Within r2SCAN+rVV10, the 180° domain wall on (10-10) in wurtzite ZnS (the zigzag inversion boundary IDB*, at +4% biaxial strain across the polar axis) is found to have a mean bond length of Zn (inside a domain) of 2.371 Å, a mean bond length of Zn (at the wall) of 2.373 Å and a mean bond length of Zn (at the moving wall's transition state) of 2.407 Å.